MgYNi4 (F-43m) by MS2 -> average DOS within approximately ±0.2 eV of the Fermi level 0.624 states/eV per atom
HfWSi2C4 (P3m1), P3m1 ordering, 40% unlike pairs by vdW-DF2 -> average DOS within approximately ±0.4 eV of the Fermi level 0.340 states/eV per atom
Cu2MnSnS4 (Aem2) by SevenNet-l3i5 (machine-learned potential) -> volume per atom 20.6 Å3/atom
In2AlSb3 (Cmmm) by DFT-PBEsol -> relative energy E_rel (reference: I4/mmm ordering) 4.789 meV atom⁻¹
Ta3Hf3GeSi2 (P-62m) by DFT-PBEsol -> average DOS within approximately ±0.2 eV of the Fermi level 0.542 states/eV per atom
MoCo2Pt (P4/mmm) by DFT-PBEsol -> aggregate compressional wave velocity V_P 5.942 km/s, polycrystalline shear wave velocity 3.226 km/s, Debye temperature (elastic) 462.4 K
BaMg2Pd (Cmcm) by PET-OMat-S (machine-learned potential) -> volume per atom 27.8 Å3/atom
TaW3C2N2 (Cm) by PET-MAD-S 1.6 (machine-learned potential) -> formation energy -0.49 eV per atom
ZrPdAuIn (F-43m), +2% (111) biaxial strain by MACE-MPA-0 (machine-learned potential) -> strain-induced change in total energy 9.275 meV atom⁻¹, mean in-plane stress (negative in compression) 3.852 GPa
Be3CdHg3S7 (R3m), uniaxially strained by +0.5% along [0001] by DFT-PBEsol (remark: doubtful: the gap is so narrow that the bands may be inverted) -> conduction-band effective mass 0.08 m_e
KAg2MnO3 (Pnma) by PBE+U -> volume per atom 15.9 Å3/atom
Sc3CuPd (P2/m) by PET-OMat-S (machine-learned potential) -> formation energy -0.37 eV per atom
SrMgO4 (C2), +1% biaxial strain in the (100) plane by RS-DDH -> computed minimum direct band gap 6.479 eV, median optical transition energy 13.07 eV
C4H3Cl2NS (P21/c), external pressure of 6 GPa by r2SCAN+D3(BJ) -> conduction-band effective mass 1.17 m_e
Nb2V3Mo (R-3m) by SevenNet-0 (machine-learned potential) -> bulk elastic modulus 196 GPa
Ti2Co3Al (P4/mmm), -1.5% (001) biaxial strain by DFT-PBEsol -> mean in-plane stress (negative in compression) -3.281 GPa
Ti6CrMn5 (Cmmm) by MACE-MPA-0 (machine-learned potential) -> formation energy -0.24 eV per atom
AmO2 (Fm-3m) by DFT-r2SCAN -> net spin moment 1.67 μB per atom
KLaTi2O6 (Amm2), relaxed from the Cm phase by MACE-MPA-0 (machine-learned potential) -> relative energy E_rel (reference: Amm2 structure) 0.00 meV atom⁻¹
rhombohedral BiFeO3, -2% (11-20) biaxial strain by WC -> net spin moment 0.00 μB per atom; vs measured: BiFeO3 (perovskite): saturation moment per atom 0.01 μB (in a saturating field, 5 K, weak ferromagnetism of canted antiferromagnet, epitaxial film, SQUID magnetometry)
HgCd2S2Se (R3m), in the unit cell of HgZn2S2Se by DFT-HSE06 -> nearest-neighbor distance averaged over all atoms 2.440 Å, mean Cd-site bond distance (CN = 4) 2.442 Å
Mn2IrCo2PdAl2 (Imma) by optPBE-vdW -> net spin moment 1.13 μB per atom
TiNi2Si6 (Immm), +1% biaxial strain in the (010) plane by DFT-r2SCAN -> unit-cell parameter a 3.684 Å, lattice parameter b 6.445 Å, c-axis length 10.75 Å, ρ_calc 4.342 g/cc, nearest-neighbor distance averaged over all atoms 2.382 Å, minimum first-shell distance around Si 2.329 Å
Co2VSi2 (I4/mmm), in the unit cell of Co2ZrSi2 by MS1 -> average DOS within approximately ±0.2 eV of the Fermi level 0.539 states/eV per atom, spin polarization near E_F 27.04 %, maximum spin magnetic moment on a single atom 1.841 μB